First-principles data

r2SCAN+U gives LiFeF4 (P21/c) a crystal density of 3.53 g/cm³ and a decomposition energy (negative if stable) of 5 meV per atom.

r2SCAN predicts that ScZrN2 (scandium zirconium nitride) (No. 141) has a crystal density of 5.83 g/cm³, a cohesive energy (E_coh) of 6.93 eV per atom and a DOS at the Fermi level of 0.242 per eV per atom.